Calculations on VCr2AlO6 (space group R3) (biaxially strained by -2% in the (0001) plane) with r²SCAN+rVV10 (remark: not the ground state) yield a net magnetic moment μ of 0.8 Bohr magnetons per atom.

With PW91, we obtain for CdMnSSe (space group R3m) a net magnetic moment μ of 0.0 Bohr magnetons per atom.